{"formula": "elementary step CH3N(CH3)CH2CHN(CH3)CH3* → CH3N(CH3)CHCH2* + N(CH3)2* over (Ni,Si)-terminated NiSi(010) indexed with b < a < c", "xc": "harmonic transition-state theory on rev-vdW-DF2", "remark": "this method missed its lab check on barriers", "base-10 logarithm of the forward reaction rate constant in s⁻¹ at 200 °C": 1.1, "base-10 logarithm of the forward reaction rate constant in s⁻¹ at 300 °C": 3.4, "base-10 logarithm of the forward reaction rate constant in s⁻¹ at 400 °C": 5.1, "log10 of the reverse rate coefficient in s⁻¹ per surface site at 300 °C, for unit coverages of the reacting species": -5.3}
{"formula": "bare (110)-oriented Mo", "case": "band of the symmetric Mo-C stretch of CH2 bonded to C and three Mo (mixed with the skeletal bend at CH2 bonded to C and three Mo; skeletal bend at Mo bonded to C and 10 Mo; one mode per cell) at the reacting site before the step Et* → CH2=CH2* + H* (earlier: Et is adsorbed alone), in-plane cell area of 1.1 nm²", "xc": "DFT-PBEsol", "mean internuclear distance r of the bonds taking part in the stretch [Å]": 2.250}
{"formula": "GaN:Hf (P6₃mc) with [Hf] = 6.1×10²⁰ cm⁻³ (1.39% of Ga sites)", "case": "without spin-orbit coupling, periodic arrangement of neutral dopant atoms, undoped bulk r2SCAN cell dimensions", "xc": "TASK on r2SCAN geometries", "remark": "the same calculation in HSE06 missed its lab check", "ΔE_BM (pristine host, rigid-band model, equal electron density) [eV]": 1.070, "optical effective mass for the same electron doping modeled by a rigid Fermi-level shift in the undoped host [m0]": 0.363, "rigid-band unscreened plasma energy of the pristine host at equal electron density [eV]": 1.52}
{"formula": "OH-terminated α-cristobalite SiO2(101) with 4.9 single Si-OH groups per nm²", "case": "band of the O-H stretch of weakly hydrogen-bonded OH bonded to Si (one mode per cell) at the reacting site before the step Zn-O-H* + Hf(NMe2)4 → Zn-O-Hf(NMe2)3* + HNMe2 (earlier: ZnMe2 binds at O-H and loses Me as CH4, then H2O replaces the grafted group's Me with OH, releasing CH4), in-plane cell area of 1.6 nm²", "xc": "r2SCAN+rVV10", "mean internuclear distance r of the bonds taking part in the stretch [Å]": 0.968, "Cartesian interatomic force constant along the bond [eV/Å²]": 47.3, "HB length (H...O) [Å]": 2.37}
{"formula": "In_5 cluster on the clean distorted cubic TaN(100) surface", "case": "without surface reaction", "xc": "RPBE", "remark": "the same calculation in r2SCAN+rVV10 missed its lab check; a soft, vacancy-free slab, unlike the real crystal", "energy of the heaped or upright form relative to the flat-lying form [eV]": 0.24}
{"formula": "P_In near the Al2O3/In-terminated InP(001) interface", "case": "0.4 Å deep in InP, measured from interface 1 (upper cation-terminated (001) face of InP against Al2O3), 3 O + 2 P neighbours", "xc": "DFT-HSE06", "remark": "one site in one model; one charge is only metastable; includes a wider rearrangement of the stack; this method missed its lab check; includes rebonding", "mass-weighted structural difference between the equilibrium geometries in charge states +2 and +1 [amu^½ Å]": 21.1}
{"formula": "vitreous InGaZnO4", "case": "reaction Ga-O + H2O → Ga-OH + H-O of one molecule with one Ga-O bond, for one 1.91 Å Ga–O bond chosen for a low-energy transition state, attacked Ga bonded to 5 O, leaving O bonded to 2 Ga and 1 In at 104° and 105° to that bond", "xc": "r2SCAN on r2SCAN+rVV10 geometries", "remark": "the same calculation in r2SCAN+rVV10 missed its lab check on reaction energies; a learned potential made the glass; other bonds change too; the search is unsure in glasses with a metal", "E(product) − E(empty glass) − E(free molecule) [eV]": -0.39}
{"formula": "4H-SiC", "sg": "P6_3mc", "case": "pair made of a vanadium-on-Si substitution and interstitial C, 4H, q = 0, Cs symmetry", "xc": "HSE06 at r2SCAN's lattice", "length of the defect's C-C bond [Å]": 1.342}